Computed values

compound, system, method, newly formed Si–Cl bond distance in the product state [angstrom]
H-terminated Si(111) (one H per surface Si atom), "etch step (*Si)3Si• + BCl3(g) → (*Si)3SiCl + BCl2(g) (the dangling bond taking Cl from BCl3), periodic slab with a lateral area of 1.15 nm²", r2SCAN+rVV10, 2.09